Simulation summary

[PET-OMat-S (machine-learned potential)] PtInAl (F-43m), +1.2% biaxial strain in the (001) plane: energy relative to the unstrained structure = 1.951 meV per atom, mean in-plane normal stress in the tension-positive convention = 1.341 GPa
[HSE06 hybrid DFT] Ge₄S₃Se, nanosheet, in the unit cell of Sn₄S₃Se: valence band maximum below the vacuum level = 5.63 eV
[GGA-PBE] CdCu₅ (P6/mmm, no. 191): electronic density of states near the Fermi level (within about 0.2 eV) = 0.350 states/eV per atom
[r2SCAN meta-GGA] ZrTi5N6 (C2/m): electronic density of states near the Fermi level (within about 0.4 eV) = 0.415 states/eV per atom
[GGA-PBEsol] HfTa₂NbC₄ (I4/mmm, no. 139), +2.25% biaxial strain parallel to (110): mean atomic volume = 11.6 Å^3/atom
[GGA-PBE] MgCdZnO₃ (P3m1, no. 156), uniaxial [1-100] strain of +1.5%: effective mass of electrons = 0.19 m_e
[WC] In₃Al₂GaSe₆, nanosheet, +0.75% equibiaxial in-plane strain (remark: doubtful): valence band maximum below the vacuum level = 6.14 eV
[r2SCAN meta-GGA] GeSi₃ (P2/m, no. 10), -1.6% biaxial strain parallel to (100): a-axis length = 6.751 Å, unit-cell parameter b = 3.827 Å, length of lattice vector c = 6.617 Å, calculated density = 3.224 g/cc, nearest-neighbor distance averaged over all atoms = 2.345 Å, shortest Si–neighbor distance in the first coordination shell = 2.337 Å